Task: estimate the phonons alone in r2SCAN, at 300 K result for hexagonal LiC6 [P63/mmc].
Answer: mean free path of electrons at 300 K in r2SCAN 33.6 nm

Q: What does phonons alone in r2SCAN, at 300 K give for cubic Zn3Mo [Pm-3m]?
A: The mean free path of electrons at 300 K in r2SCAN is 23.6 nm.

Task: estimate the phonons alone in r2SCAN, at 300 K result for ScHfInN [P63mc].
Answer: mean free path of electrons at 300 K in r2SCAN 19.2 nm

Q: What does phonons alone in r2SCAN, at 300 K give for tetragonal Sc4AsS3 [I4/mmm]?
A: The mean free path of electrons at 300 K in r2SCAN is 4.5 nm.

Task: estimate the phonons alone in r2SCAN, at 300 K result for cubic BeNiP [F-43m].
Answer: mean free path of electrons at 300 K in r2SCAN 4.8 nm

Q: What does phonons alone in r2SCAN, at 300 K give for cubic perovskite NbBaO3 [Pm-3m]?
A: The mean free path of electrons at 300 K in r2SCAN is 16.0 nm.

Task: estimate the phonons alone in r2SCAN, at 300 K result for tetragonal MoNb2Se [P4/nmm].
Answer: mean free path of electrons at 300 K in r2SCAN 4.1 nm

Task: estimate the phonons alone in r2SCAN, at 300 K result for Dy2GeSe [C2/c].
Answer: mean free path of electrons at 300 K in r2SCAN 20.6 nm

Q: What does phonons alone in r2SCAN, at 300 K give for hexagonal NbZrB4 [P6/mmm]?
A: The mean free path of electrons at 300 K in r2SCAN is 14.9 nm.

Q: What does phonons alone in r2SCAN, at 300 K give for tetragonal Bi2SmLi [P4/nmm]?
A: The mean free path of electrons at 300 K in r2SCAN is 10.1 nm.

Task: estimate the phonons alone in r2SCAN, at 300 K result for Zr5ReOs4 [R-3m].
Answer: mean free path of electrons at 300 K in r2SCAN 54.3 nm

Q: What does phonons alone in r2SCAN, at 300 K give for orthorhombic YTe2Se [Cmcm]?
A: The mean free path of electrons at 300 K in r2SCAN is 10.3 nm.

Q: What does phonons alone in r2SCAN, at 300 K give for trigonal Be2Ti4C5 [P-3m1]?
A: The mean free path of electrons at 300 K in r2SCAN is 22.0 nm.

Q: What does phonons alone in r2SCAN, at 300 K give for trigonal Ag9Ti4C3 [P-3m1]?
A: The mean free path of electrons at 300 K in r2SCAN is 18.8 nm.

Q: What does phonons alone in r2SCAN, at 300 K give for hexagonal titanium silicon carbide (Ti3SiC2) [P63/mmc]?
A: The mean free path of electrons at 300 K in r2SCAN is 9.1 nm.

Q: What does phonons alone in r2SCAN, at 300 K give for monoclinic HfScB4 [C2/m]?
A: The mean free path of electrons at 300 K in r2SCAN is 17.4 nm.